Calculations on a (100) film of Ni2AuZn (about 8 Å thick (on the ordered crystal's own axes), with Cu for the outermost Au) with DFT (r2SCAN) yield a spin polarisation of the electronic states near the Fermi level of -51.68 % and a maximum local spin moment of 0.444 μB.
With AM05, we obtain for a P-on-Sb substitution (site 1 of 3) in Ca2Pd3Sb4Ti (C222, #21) (on 1 of 12 sublattice sites) (remark: doubtful: it includes the strain energy of another functional's geometry) a substitutional energy of 0.01 eV.
Calculations on a Li-on-Ni substitution (site 3 of 4) in Al5Co3Ni4Ti2 (P4mm, #99) (x_Li = 12.5%) with DFT (r2SCAN) yield a lattice parameter a of 2.844 angstrom, a c lattice constant of 20.90 angstrom, a mean dopant-site bond length (CN = 14) of 2.703 angstrom and a relative change in volume per atom of 0.815 %.
With DFT (PBEsol), we obtain for neutral interstitial H in Ag6Al4Y (P-6m2, #187) (33-atom supercell) a mean density of states in a window of roughly ±0.4 eV centred on E_F of 0.296 states/eV per atom.
With DFT (PBEsol), we obtain for Pd substituting for Mo in scheelite-type CaMoO4 (I41/a) (1 in 4) (remark: doubtful: it relaxed to a cell whose proportions differ from the given one's by over 8%) a substitutional energy of 10.76 eV.
Calculations on Cd3Ge2HgTe8 (C2, #5) with DFT (PBEsol) yield an electron effective mass of 0.12 m_e.
With DFT (PBEsol), we obtain for a neutral vacancy on the Si sublattice (site 1 of 2) in Ge7Si (Pm, #6) (in the silicon-rich limit, using a cell of 32 atoms) (remark: doubtful) a ΔE_f of 2.04 eV.
Calculations on Ba3ZnInGe2 (C2/c) with DFT-LDA (remark: doubtful: it includes the strain energy of another functional's geometry) yield a formation energy from the elements of -0.53 eV/atom.
Calculations on a CuIn3La3Pt2(10-10) slab (P-62m, #189) (20.0-Å-thick slab) with r²SCAN+SOC yield a WF of 2.77 eV.
With WC, we obtain for the (11-20) surface of La2Au6Al (P-3m1) (9.4 Å film) a mean density of states in a window of roughly ±0.2 eV centred on E_F of 0.451 states/eV per atom.
Calculations on As substituting for N (next to 2 Ga and 4 Sc) in Sc2InGaN4 (Pmmm) (1 in 16) with r²SCAN+D3(BJ) yield a substitutional energy of 4.56 eV.
With hybrid DFT (HSE06), we obtain for Sn substituting for Al (next to 4 As) in InAl3As3Sb (Pm) (1 in 12) a calculated maximum gap around the Fermi energy of 1.023 eV and a calculated energy separation between the highest filled and lowest empty states of 0.000 eV.
Calculations on C substituting for N (next to 6 Mo) in TiMo3N4 (P63/mmc) (4.17% C) with DFT (PBEsol) yield a mean density of states in a window of roughly ±0.4 eV centred on E_F of 0.439 states/eV per atom.
With optB88-vdW, we obtain for an Al2B2Fe3(1 1 0) slab (Cmmm, #65) (14.2-Å-thick slab) a mean density of states in a window of roughly ±0.2 eV centred on E_F of 0.663 states/eV per atom, a spin polarisation of the electronic states near the Fermi level of 0.11 % and a maximum local spin moment of 1.413 μB.
Calculations on Ti4CrN5 (I4/mmm) with DFT-LDA (remark: not the ground state; doubtful: it includes the strain energy of another functional's geometry) yield a formation energy from the elements of -1.92 eV/atom.
With r²SCAN+D3(BJ), we obtain for a sheet of Hf3VS4Se4 (Pm) (1 layer) a WF of 5.98 eV.